Computed values

monoclinic O₂Zr (P2₁/c), interstitial hydrogen atom next to an interstitial hydrogen atom (Hᵢ–Hᵢ), charge -1, spin 1/2, about C1 symmetry, nucleus: Zr with 7 O at 2.05 to 2.28 Å, 5.72 Å from the atom with the most spin / PBEsol on HSE06 geometries (remark: hardly checked against measurements for such a metal; this charge is never the stable one; much of the isotropic part may be the PAW potential's error; the isotropic part is numerically unsure by about 3 MHz; the orbital term is left out, and may be large; the isotropic part lacks core polarization) / ⁹¹Zr Fermi contact term A_iso: -7.02 MHz
HfZrO4 (Pc), La on Zr's site, polar orthorhombic phase, Hf and Zr in alternate (001) planes, charge 0, spin 1/2, about C1 symmetry, nucleus: Zr with 7 O at 2.02 to 2.28 Å, 2.12 Å from the atom with the most spin / hybrid DFT (HSE06) (remark: a lower, rearranged state exists; the isotropic part is numerically unsure by about 3 MHz; the isotropic part lacks core polarization) / ⁹¹Zr Fermi contact term A_iso: 15.7 MHz